Simulation summary

Q: What does r²SCAN+rVV10 give for the reaction C6H4N3* + H2O → benzotriazole + OH* at a full inhibitor layer of benzotriazole (bound by benzotriazole + OH* → C6H4N3* + H2O; 4.2 per nm²) on amorphous HfO2 with 6.7 OH per nm² (1.19 nm² cell) (remark: one patch of a glass that a learned potential made)?
A: The Bader net atomic charge of the reacting Hf at the saddle point is 2.69 e, the Bader net atomic charge of the reacting O at the saddle point is -1.28 e and the Bader net atomic charge of the reacting H at the saddle point is 0.60 e.

Task: estimate the r²SCAN+rVV10 result for the reaction HfCl4 → HfCl3* + Cl* at a full inhibitor layer of isopropanol (bound by iPrOH → C3H7O* + ½ H2; 3.4 per nm²) on bare (111) face of copper (surface cell area 1.48 nm²) (remark: includes a rearrangement of the surface; the inhibitors move aside, over an unknown barrier).
Answer: Bader net atomic charge of the reacting Hf at the saddle point 2.37 e and Bader net atomic charge of the reacting Cl at the saddle point -0.59 e

Task: estimate the r²SCAN+rVV10 result for the reaction Hf(NMe2)4 → Hf(NMe2)3* + NMe2* (Hf(NMe2)4 = tetrakis(dimethylamido)hafnium) at a full inhibitor layer of phenol (bound by phenol → C6H5O* + ½ H2; 2.5 per nm²), less one molecule per cell, on bare (0001) face of ruthenium (surface cell area 1.57 nm²) (remark: the inhibitors move aside, over an unknown barrier).
Answer: Bader net atomic charge of the reacting Hf at the saddle point 2.38 e and Bader net atomic charge of the reacting N at the saddle point -1.09 e

Q: What does r²SCAN+rVV10 give for the reaction HfCpCl3 → Hf(C5H5)Cl2* + Cl* (HfCpCl3 = trichloro(cyclopentadienyl)hafnium) on bare (0001) face of cobalt (surface cell area 0.84 nm²)?
A: The Bader net atomic charge of the reacting Hf at the saddle point is 2.01 e and the Bader net atomic charge of the reacting Cl at the saddle point is -0.62 e.